First-principles data

MACE-MPA-0 (machine-learned potential) predicts that ZrPtCuAl in F-43m, No. 216 (remark: without LO-TO splitting) has an ω_max(Γ) of 245 cm-1.
r2SCAN gives B3 magnesium telluride (+0.8% biaxial strain in the (001) plane) a strain energy Es of 0.501 meV per atom and a mean in-plane stress σ∥ (positive = tensile) of 0.299 GPa.
HISS gives PbZn4Se3Te2 in R3m, No. 160 a calculated VBM–CBM gap of 0.48 eV.
PBEsol predicts that NbW2Si6 in C222 has a lowest optical phonon frequency at Γ (imaginary shown as negative) of 148.8 cm-1.
AM05 predicts that Cs2Pb2Cl5Br in Amm2, No. 38 has an E_f of -1.46 eV atom⁻¹.
PBEsol predicts that BaSn2Te3 in P-3m1 has a bulk modulus K of 41 GPa.
PET-MAD-S 1.6 (machine-learned potential) predicts that Si4GeC3 in P-43m, No. 215 (+1.6% biaxial strain in the (001) plane, other dimensions held) (remark: without LO-TO splitting) has an ω_max(Γ) of 685 cm-1.
HSE06 predicts that Ba2Mg3In in R-3m, No. 166 (remark: without LO-TO splitting) has an ω_max(Γ) of 211 cm-1.
vdW-DF2 predicts that KNaIn2Si2 in P4mm, No. 99 has a density of states N(E) averaged over approximately EF ± 0.2 eV of 0.281 states/eV per atom.
r2SCAN predicts that La4Ru4Si3Ge in I4mm (at 1.5 GPa) has a V/N of 21.3 A^3/atom.
r2SCAN predicts that CoGaSn in F-43m, No. 216 has a λe-ph of 0.505 and an electron mean free path (EMFP) at room temperature of 6.145 nm.
MN15 gives TiNH in F-43m, No. 216 a calculated VBM–CBM gap of 2.86 eV.
MACE-MPA-0 (machine-learned potential) predicts that TiRuAl in P-62m (remark: without LO-TO splitting) has an ω_max(Γ) of 294 cm-1.
r2SCAN gives MgAgZn2Se4 in I-42m, No. 121 a V/N of 24.4 A^3/atom.
HSE06+D3(BJ) predicts that TaNbO2Br4I2 in Cm, No. 8 (-0.8% uniaxial strain along [001]) has a calculated VBM–CBM gap of 1.76 eV.
PBEsol+SOC gives MgZnTe2 in P3m1 (remark: doubtful: it includes the strain energy of another functional's geometry) an E_f of -0.57 eV atom⁻¹.
r2SCAN+rVV10 gives Zr2NbVN4 in Pmm2, No. 25 a density of states N(E) averaged over approximately EF ± 0.2 eV of 0.538 states/eV per atom.
PBEsol gives Nb2AgC in R-3m, No. 166 an elastic stiffness c13 of 114.1 GPa, an elastic stiffness c33 of 268.6 GPa, an elastic stiffness c44 of 76.98 GPa, a VRH Poisson's ratio of 0.283, a longitudinal wave velocity of the polycrystalline aggregate of 5.859 km/s and an aggregate shear-wave velocity VS of 3.222 km/s.
PBEsol predicts that AuNiO2 in P63/mmc, No. 194 has a magnetization M of 0.21 Bohr magnetons per atom.
HSE06 predicts that HgZn4Te5 in P3m1, No. 156 has a calculated VBM–CBM gap of 1.17 eV.
HSE06 predicts that Zr2WGe2Si4 in C222, No. 21 (remark: doubtful: it includes the strain energy of another functional's geometry) has an E_f of -0.42 eV atom⁻¹.
MS0 gives Ag2In2S3Se in C2, No. 5 a harmonic mean of the directional hole effective masses of 0.320 m_e.
rev-vdW-DF2 gives AuSe2 in P63/mmc, No. 194 a V/N of 24.9 A^3/atom.
PBEsol predicts that lanthanum polonide (LaPo) in Fm-3m, No. 225 (remark: doubtful) has a lattice constant a of 6.543 Å and a mass density of 8.251 g/cm3.
Stillinger-Weber (force field) gives CdHgZn2Te4 in P3m1, No. 156 a V/N of 31.0 A^3/atom.
HSE12 predicts that MoSeTe in R3m (-3% biaxial strain in the (0001) plane) has a calculated VBM–CBM gap of 1.46 eV.
HSE06+D3 gives SiH3I in Pmn21 (at 4.5 GPa) a calculated min. direct gap of 3.351 eV.
PBEsol predicts that Mg4GaNbO8 in F-43m, No. 216 has an elastic stiffness c44 of 92.67 GPa, a VRH Poisson's ratio of 0.285, a longitudinal wave velocity of the polycrystalline aggregate of 7.712 km/s, an aggregate shear-wave velocity VS of 4.229 km/s and a θD from the mean sound velocity of 637.6 K.
GFN1-xTB (tight binding) gives SiSn in P63mc, No. 186 (+2% biaxial strain in the (0001) plane) a lowest optical phonon frequency at Γ (imaginary shown as negative) of 22.58 cm-1.
HSE06 predicts that vacancy-ordered double perovskite cesium tellurium iodide has a V/N of 47.8 A^3/atom.
PET-OMat-S (machine-learned potential) gives Ag2MgGeS2Te2 in Fmm2, No. 42 a lowest optical phonon frequency at Γ (imaginary shown as negative) of 26.78 cm-1.
r2SCAN predicts that Ti3GaB4 in Pmmm, No. 47 has a density of states N(E) averaged over approximately EF ± 0.2 eV of 0.320 states/eV per atom.